Simulation summary

Calculations on VCuK2Se4(100) surface (Fddd) (film thickness 6.9 Å) with DFT (PBEsol) (remark: doubtful: the run may have ended in a false, metastable or unconverged electronic or spin state) yield a work function of 3.98 eV. With r2SCAN meta-GGA, we obtain for MoTa7(100) surface (I4/mmm) (film thickness 4.6 Å) a work function of 4.64 eV. Calculations on Y6BSe3S2(010) surface (C2/m) (film thickness 5.9 Å) with r2SCAN meta-GGA yield a work function of 2.58 eV. Calculations on the (100) surface of ZrAg2 (I4/mmm) (7.0 Å film) with DFT-LDA yield a work function of 3.72 eV. Calculations on ZrScP2(11-20) surface (R-3m) (film thickness 3.7 Å) with r2SCAN meta-GGA yield a work function of 3.66 eV. With DFT (PBEsol), we obtain for BiZrY(100) surface (P4/nmm) (film thickness 6.5 Å) a work function of 3.67 eV. Calculations on the (001) surface of MgRh4Se8 (F-43m) (10.4 Å film) with DFT-LDA yield a work function of 5.62 eV. With DFT (PBEsol), we obtain for GaPd2Y(100) surface (Pnma) (film thickness 7.3 Å) a work function of 4.40 eV. Calculations on SnMgSr2(110) surface (Fm-3m) (film thickness 8.5 Å) with HSE06 hybrid DFT yield a work function of 3.10 eV. With r2SCAN meta-GGA, we obtain for AlCu2PtSc4(11-20) surface (R-3m) (film thickness 6.9 Å) a work function of 3.76 eV. With HISS+SOC, we obtain for WVNbTa(110) surface (F-43m) (film thickness 9.0 Å) a work function of 4.89 eV. Calculations on ZnCoMn2(110) surface (F-43m) (film thickness 8.0 Å) with r2SCAN meta-GGA (remark: doubtful) yield a work function of 4.39 eV. With DFT-LDA, we obtain for the (010) surface of Sn5Se6 (C2/m) (6.1 Å film) (remark: doubtful) a work function of 4.72 eV. With DFT (PBEsol), we obtain for ScY2Te2(101) surface (P4/mbm) (film thickness 12.4 Å) a work function of 3.35 eV. With r2SCAN+D3(BJ)-ATM, we obtain for PdSc(110) surface (Cmcm) (film thickness 9.4 Å) a work function of 2.72 eV. With r2SCAN+SOC, we obtain for MoSc5N6(010) surface (C2/m) (film thickness 14.0 Å) a work function of 2.55 eV.